Q: What does r²SCAN+U shifted to the HSE06 gap give for Na2Fe2NpO6 in Cm?
A: The computed absorption threshold measured from the band-gap energy is 0.02 eV, the optical absorption edge at 10 μm⁻¹ (direct transitions only) is 2.23 eV, the direct optical absorption coefficient α at λ = 589 nm is 4.0 per μm and the ideal solar cell efficiency for a 0.5 μm thick absorber with direct absorption only is 20.8 %.

Q: What does r²SCAN+U+rVV10 shifted to the HSE06 gap give for KAg2VCl6 in R3?
A: The computed absorption threshold measured from the band-gap energy is 0.04 eV, the optical absorption edge at 10 μm⁻¹ (direct transitions only) is 4.49 eV, the direct optical absorption coefficient α at λ = 589 nm is 0.00 per μm and the ideal solar cell efficiency for a 0.5 μm thick absorber with direct absorption only is 12.4 %.

Q: What does r²SCAN+U shifted to the HSE06 gap give for Mn$_{3}$Cr$_{2}$V(PO$_{4}$)$_{6}$ in P1?
A: The computed absorption threshold measured from the band-gap energy is 0.00 eV, the optical absorption edge at 10 μm⁻¹ (direct transitions only) is 1.55 eV, the direct optical absorption coefficient α at λ = 589 nm is 1.7 per μm and the ideal solar cell efficiency for a 0.5 μm thick absorber with direct absorption only is 30.1 %.

Q: What does r²SCAN+rVV10 shifted to the HSE06 gap give for Rb2SrPaS4 in P2/m?
A: The computed absorption threshold measured from the band-gap energy is 0.18 eV, the optical absorption edge at 10 μm⁻¹ (direct transitions only) is 4.80 eV, the direct optical absorption coefficient α at λ = 589 nm is 0.54 per μm and the ideal solar cell efficiency for a 0.5 μm thick absorber with direct absorption only is 13.5 %.

Q: What does r²SCAN shifted to the HSE06 gap give for Ac$_{2}$HgOsO$_{8}$ in C2/m?
A: The computed absorption threshold measured from the band-gap energy is 0.25 eV, the optical absorption edge at 10 μm⁻¹ (direct transitions only) is 2.50 eV, the direct optical absorption coefficient α at λ = 589 nm is 0.00 per μm and the ideal solar cell efficiency for a 0.5 μm thick absorber with direct absorption only is 16.3 %.

Task: estimate the r²SCAN+U+rVV10 shifted to the HSE06 gap result for Cs$_{2}$NiBr$_{5}$ in I4mm.
Answer: computed absorption threshold measured from the band-gap energy 0.13 eV, optical absorption edge at 10 μm⁻¹ (direct transitions only) 1.08 eV, direct optical absorption coefficient α at λ = 589 nm 2.1 per μm and ideal solar cell efficiency for a 0.5 μm thick absorber with direct absorption only 24.3 %

Task: estimate the r²SCAN+rVV10 shifted to the HSE06 gap result for K$_{2}$SBr$_{2}$Cl$_{4}$ in I4/m.
Answer: computed absorption threshold measured from the band-gap energy 0.46 eV, optical absorption edge at 10 μm⁻¹ (direct transitions only) 2.79 eV, direct optical absorption coefficient α at λ = 589 nm 0.00 per μm and ideal solar cell efficiency for a 0.5 μm thick absorber with direct absorption only 6.7 %

Task: estimate the r²SCAN+rVV10 shifted to the HSE06 gap result for CsNb$_{4}$Br$_{11}$ in Pmma.
Answer: computed absorption threshold measured from the band-gap energy 0.19 eV, optical absorption edge at 10 μm⁻¹ (direct transitions only) 1.43 eV, direct optical absorption coefficient α at λ = 589 nm 2.6 per μm and ideal solar cell efficiency for a 0.5 μm thick absorber with direct absorption only 26.2 %

Task: estimate the r²SCAN+rVV10 shifted to the HSE06 gap result for UIBr6 in C2/m.
Answer: computed absorption threshold measured from the band-gap energy 0.27 eV, optical absorption edge at 10 μm⁻¹ (direct transitions only) 3.09 eV, direct optical absorption coefficient α at λ = 589 nm 0.00 per μm and ideal solar cell efficiency for a 0.5 μm thick absorber with direct absorption only 12.0 %

Task: estimate the r²SCAN+rVV10 shifted to the HSE06 gap result for Rb$_{3}$AcBi$_{2}$Se$_{6}$ in C2/m.
Answer: computed absorption threshold measured from the band-gap energy 0.27 eV, optical absorption edge at 10 μm⁻¹ (direct transitions only) 3.07 eV, direct optical absorption coefficient α at λ = 589 nm 0.00 per μm and ideal solar cell efficiency for a 0.5 μm thick absorber with direct absorption only 4.5 %

Q: What does r²SCAN+rVV10 shifted to the HSE06 gap give for Te2Se in R3m?
A: The computed absorption threshold measured from the band-gap energy is 0.28 eV, the optical absorption edge at 10 μm⁻¹ (direct transitions only) is 1.18 eV, the direct optical absorption coefficient α at λ = 589 nm is 64 per μm and the ideal solar cell efficiency for a 0.5 μm thick absorber with direct absorption only is 20.6 %.

Task: estimate the r²SCAN shifted to the HSE06 gap result for Mg$_{2}$GaCr$_{3}$S$_{8}$ in R$\bar{3}$m.
Answer: computed absorption threshold measured from the band-gap energy 0.31 eV, optical absorption edge at 10 μm⁻¹ (direct transitions only) 2.81 eV, direct optical absorption coefficient α at λ = 589 nm 0.00 per μm and ideal solar cell efficiency for a 0.5 μm thick absorber with direct absorption only 10.6 %

Task: estimate the r²SCAN shifted to the HSE06 gap result for CsRbCdGe in Amm2.
Answer: computed absorption threshold measured from the band-gap energy 0.47 eV, optical absorption edge at 10 μm⁻¹ (direct transitions only) 1.55 eV, direct optical absorption coefficient α at λ = 589 nm 38 per μm and ideal solar cell efficiency for a 0.5 μm thick absorber with direct absorption only 11.3 %

Task: estimate the r²SCAN shifted to the HSE06 gap result for LaVN$_{3}$ in P1.
Answer: computed absorption threshold measured from the band-gap energy 0.41 eV, optical absorption edge at 10 μm⁻¹ (direct transitions only) 2.31 eV, direct optical absorption coefficient α at λ = 589 nm 3.2 per μm and ideal solar cell efficiency for a 0.5 μm thick absorber with direct absorption only 16.7 %

Task: estimate the r²SCAN+U shifted to the HSE06 gap result for CrV(PO$_{4}$)$_{2}$F$_{2}$ in P$\bar{1}$.
Answer: computed absorption threshold measured from the band-gap energy 0.10 eV, optical absorption edge at 10 μm⁻¹ (direct transitions only) 1.88 eV, direct optical absorption coefficient α at λ = 589 nm 12 per μm and ideal solar cell efficiency for a 0.5 μm thick absorber with direct absorption only 25.2 %

Q: What does r²SCAN+rVV10 shifted to the HSE06 gap give for MgSb2Se4 in Cmc21?
A: The computed absorption threshold measured from the band-gap energy is 0.13 eV, the optical absorption edge at 10 μm⁻¹ (direct transitions only) is 2.24 eV, the direct optical absorption coefficient α at λ = 589 nm is 5.1 per μm and the ideal solar cell efficiency for a 0.5 μm thick absorber with direct absorption only is 24.5 %.